Computed values

AgAuSc2O4 (Pbcm) by r2SCAN+rVV10 → ρ_calc 6.98 g/cm^3, signed distance to the hull of all other phases (positive above) 10 meV per atom, cohesive energy E_c 5.86 eV/atom
In2AsTe (P-3m1, trigonal) by r2SCAN+rVV10 → ρ_calc 5.58 g/cm^3, signed distance to the hull of all other phases (positive above) 29 meV per atom, cohesive energy E_c 3.09 eV/atom
thortveitite-type magnesium pyrophosphate, no spin by r2SCAN+U → ρ_calc 3.15 g/cm^3 [expt.: Mg2P2O7 (monoclinic, P21/c): density 3.06 g/cm³]
Ag8AsP7N16 (P-4, tetragonal) by r2SCANh → ρ_calc 6.41 g/cm^3
bismuth vanadate (BiVO4) (I41/acd, tetragonal) by r2SCAN → ρ_calc 6.31 g/cm^3, signed distance to the hull of all other phases (positive above) 25 meV per atom, cohesive energy E_c 5.14 eV/atom [expt.: BiVO4 (pucherite, Pbcn): density 6.57 g/cm³]
NaCaCuSiC6 (P3m1, trigonal) by r2SCAN → ρ_calc 2.74 g/cm^3, signed distance to the hull of all other phases (positive above) 21 meV per atom, cohesive energy E_c 5.86 eV/atom, Fermi-level density of states 0.34 per eV per atom
Er3Ru2GaGe2 (Cmc21, orthorhombic) by r2SCAN → ρ_calc 9.77 g/cm^3, Fermi-level density of states 0.53 per eV per atom
K3BiSe4 (Pnma) by r2SCAN → ρ_calc 3.77 g/cm^3, signed distance to the hull of all other phases (positive above) 105 meV per atom, cohesive energy E_c 2.79 eV/atom
CsPrTeBr2 (Cmcm, orthorhombic) by r2SCAN+rVV10 → ρ_calc 4.84 g/cm^3
ZrPt5Al (C2/m) by PBEsol → ρ_calc 16.82 g/cm^3, signed distance to the hull of all other phases (positive above) 31 meV per atom, Fermi-level density of states 0.27 per eV per atom
Ti9C6Sb2 (C2/m, monoclinic) by r2SCAN → ρ_calc 5.36 g/cm^3, cohesive energy E_c 6.36 eV/atom, Fermi-level density of states 0.428 per eV per atom
Pa3Si5Se2 (I4/mmm, tetragonal) by r2SCAN → ρ_calc 8.31 g/cm^3, signed distance to the hull of all other phases (positive above) 45 meV per atom, cohesive energy E_c 5.53 eV/atom, Fermi-level density of states 0.83 per eV per atom
Sr7LaIr4Ta4O24 (P1, triclinic) by r2SCAN → ρ_calc 8.57 g/cm^3, signed distance to the hull of all other phases (positive above) 75 meV per atom, cohesive energy E_c 6.30 eV/atom, Fermi-level density of states 0.17 per eV per atom
Ta3Si4N9 (P-6m2) by r2SCAN → ρ_calc 7.53 g/cm^3, signed distance to the hull of all other phases (positive above) 90 meV per atom, cohesive energy E_c 6.56 eV/atom, Fermi-level density of states 0.13 per eV per atom
Ga7Se10 (C2, monoclinic) by r2SCAN+rVV10 → ρ_calc 5.03 g/cm^3, signed distance to the hull of all other phases (positive above) 30 meV per atom, cohesive energy E_c 3.50 eV/atom
Tm2RuAl (P4/mmm, tetragonal) by r2SCAN → ρ_calc 9.44 g/cm^3, signed distance to the hull of all other phases (positive above) 45 meV per atom, Fermi-level density of states 0.38 per eV per atom
ordered Hf2.5Ti0.5Te2 (Cmmm, orthorhombic) by r2SCAN+D4 → ρ_calc 9.70 g/cm^3, signed distance to the hull of all other phases (positive above) 21 meV per atom, Fermi-level density of states 0.46 per eV per atom
CuMnVO4 (Cmcm, orthorhombic) by r2SCAN → ρ_calc 4.86 g/cm^3, signed distance to the hull of all other phases (positive above) 33 meV per atom, cohesive energy E_c 5.29 eV/atom
SrAlSbO (P63mc, hexagonal) by r2SCAN+rVV10 → ρ_calc 4.50 g/cm^3, signed distance to the hull of all other phases (positive above) 152 meV per atom, cohesive energy E_c 4.71 eV/atom
ordered AgSe0.5S0.5 (I-42d, tetragonal) by r2SCAN → ρ_calc 5.63 g/cm^3, signed distance to the hull of all other phases (positive above) 207 meV per atom, cohesive energy E_c 2.70 eV/atom, Fermi-level density of states 0.90 per eV per atom
KSmP2S6 (P21, monoclinic) by r2SCAN → ρ_calc 3.02 g/cm^3, signed distance to the hull of all other phases (positive above) -24 meV per atom
copper metasilicate (CuSiO3) (P63/m, hexagonal) by r2SCAN+U+rVV10 → ρ_calc 3.53 g/cm^3, signed distance to the hull of all other phases (positive above) 61 meV per atom
Mg3CdTeSe3 (Cm) by r2SCAN+rVV10 → ρ_calc 4.05 g/cm^3, signed distance to the hull of all other phases (positive above) 66 meV per atom, cohesive energy E_c 3.33 eV/atom
Al3MoO6 (R-3, rhombohedral) by r2SCAN+U → ρ_calc 4.88 g/cm^3, signed distance to the hull of all other phases (positive above) 20 meV per atom
RhIrCu2 (P4mm, tetragonal) by r2SCAN → ρ_calc 13.67 g/cm^3, signed distance to the hull of all other phases (positive above) 55 meV per atom, cohesive energy E_c 5.03 eV/atom, Fermi-level density of states 0.80 per eV per atom
Ni2RuPt (P4/mmm, tetragonal) by r2SCAN → ρ_calc 13.25 g/cm^3, signed distance to the hull of all other phases (positive above) 130 meV per atom, cohesive energy E_c 5.27 eV/atom, Fermi-level density of states 1.03 per eV per atom
Cu2ReCl6 (R-3) by r2SCAN+rVV10 → ρ_calc 4.59 g/cm^3, signed distance to the hull of all other phases (positive above) 26 meV per atom, cohesive energy E_c 3.48 eV/atom
Ta3W2Au4 (I4/mmm) by r2SCAN → ρ_calc 18.24 g/cm^3, signed distance to the hull of all other phases (positive above) 45 meV per atom, cohesive energy E_c 6.03 eV/atom, Fermi-level density of states 0.45 per eV per atom
ordered HfGe0.5Si0.5O4 (I-4m2, tetragonal) by r2SCAN → ρ_calc 7.24 g/cm^3, signed distance to the hull of all other phases (positive above) 17 meV per atom, cohesive energy E_c 6.79 eV/atom
Sr3SnSeS3 (Pm-3m, cubic) by r2SCAN → ρ_calc 4.17 g/cm^3, signed distance to the hull of all other phases (positive above) 54 meV per atom, cohesive energy E_c 4.41 eV/atom
In2Al4As6H (C2, monoclinic) by r2SCAN+rVV10 → ρ_calc 4.48 g/cm^3, cohesive energy E_c 3.48 eV/atom, Fermi-level density of states 0.418 per eV per atom
AgMoO3 (F-43m) by r2SCAN → ρ_calc 6.03 g/cm^3, cohesive energy E_c 4.88 eV/atom, Fermi-level density of states 0.443 per eV per atom